First-principles data

## monoclinic Rb5Li6B11O22 [C2]
LAK results
lattice constant a: 11.632 Å
lattice constant b: 7.111 Å
lattice constant c: 13.731 Å
cell angle β: 106.86 degrees